Crystal; Case; Theory; Remark; Segregation energy from its most stable site in bulk Mo (negative if bound) (most stable site) [eV]
S at the Σ5 symmetric tilt GB in bcc Mo with boundary plane (210) and tilt axis [001]; segregant areal density 1.13 nm^-2; DFT (PBEsol); the same calculation in r2SCAN missed its lab check; -2.45